When LaAu5Ga2Sn (space group P4/mmm) is calculated with r2SCAN, the average La Bader charge is 1.68 e, the average Au Bader charge is -0.58 e, the average Ga Bader charge is 0.28 e and the average Sn Bader charge is 0.68 e.